[r²SCAN] Al1 Ga1 N3 Y1 (P3m1): hole mass (harmonic mean over directions) = 0.588 m_e